Simulation summary

DFT (PBE) predicts that Cd2SnMgO4 (No. 25) has an E_f of -1.4 eV atom⁻¹. MACE-MPA-0 (machine-learned potential) gives GaBNAs (No. 156) a bulk elastic modulus of 94 GPa. GW (G0W0 from PBE) predicts that AlBN2 (No. 160) ((0001) biaxial strain, ε = -1%) has a calculated band-gap energy of 4.5 eV. DFT (PBEsol) predicts that HfTa3C4 (No. 12) ((100) biaxial strain, ε = +2%) has a V/N of 12 A^3/atom.